DFT results

Compound  System  Method  Remark  Energy of the final state relative to the neutral dangling bond alone, H2 in the gas and an electron at the conduction edge of GaAs [eV]
DB_As (back bonds to two Ga) near the interface between Al₂O₃ and (001)-oriented GaAs with As termination  0.7 Å into the GaAs from interface 1, the upper As-terminated (001) face of GaAs against Al2O3, total charge -1, reaction: As-H + H in a bond of the channel → bare As + H2  HISS  one path at one site in one model; the bonds that change differ from those named; the H2 is bound to the site; an end point may not be fully relaxed; the path dips below its end; not checked against measurements  -0.75